Computed values

When barium trisulfide [P4̄2₁m, no. 113] is calculated with GGA-PBEsol, the B_0 is 41 GPa.

When ScRh₃B [Pm3̄m, no. 221] is calculated with GGA-PBEsol, the B_0 is 219 GPa.

When zinc-blende BeSe [F-43m] is calculated with GGA-PBEsol, the B_0 is 80 GPa. As measured, BeSe (F-43m) has a bulk modulus of 92.2 GPa.

When RhPtNiAl₃ [P4mm, no. 99] is calculated with GGA-PBEsol, the B_0 is 195 GPa.

We ran PET-OMat-S (machine-learned potential) on HfZn₃ [Fm3̄m, no. 225] and found that its B_0 is 95 GPa.

When GaBP2 [P3m1] (-1% biaxial strain in the (0001) plane) is calculated with GGA-PBEsol, the B_0 is 119 GPa.

We ran PET-OMAD-S (machine-learned potential) on BaZn [Pm3̄m, no. 221] and found that its B_0 is 23 GPa.

When NbTaW2 [P4/mmm] is calculated with GGA-PBEsol, the B_0 is 257 GPa.